Calculated properties

| crystal | symmetry | functional | volume [Å³ per atom] |
|---|---|---|---|
| Li3LaN2 | Ia-3, #206 | PBE0 | 13.1 |